Calculated properties

Pb3Ge8Si3 [Cm, #8] by PET-OMat-S (machine-learned potential) => bulk modulus 48 GPa
Nb2MoReS8 [Pmm2], neutral Mo-on-Nb antisite (site 1 of 2), 24-atom cell, from the pure elements by PBE+D3(BJ) => ΔEf 0.40 eV
TiNbRu2(110) surface [P4/mmm, #123], 8.6 Å thick layer by GGA-PBEsol => vacuum work function 4.54 eV
wurtzite indium antimonide(11-20) surface [P6_3mc, #186], 6.9 Å thick layer by r2SCAN meta-GGA => ⟨dNN⟩ 2.825 Å, film thickness measured between the outermost atomic centers 5.134 Å, smallest interatomic separation 2.806 Å
beta-silicon nitride(0001) surface [P6_3/m, #176], 7.3 Å thick layer by r²SCAN+rVV10 (remark: doubtful: it includes the strain energy of another functional's geometry) => surface energy per unit area 3.21 J/m2 [experiment: Si3N4 (phase not stated): mean surface energy 1.8 J/m² (powder, clean, not oxidised)]
ordered Ge0.2Si0.8(100) surface [C2/m, #12], H-terminated 11.3 Å slab by GGA-PBE => IP 4.79 eV
gray arsenic(11-20) surface [R-3m, #166], 9.5 Å thick layer by GGA-PBE => vacuum work function 4.74 eV [experiment: As (R-3m): work function 3.75 eV (polycrystal, not well substantiated, photoelectric)]
ordered MgS0.6Se0.4(010) surface [Cm, #8], 6.1 Å thick layer by GGA-PBE => calculated bandgap energy 2.81 eV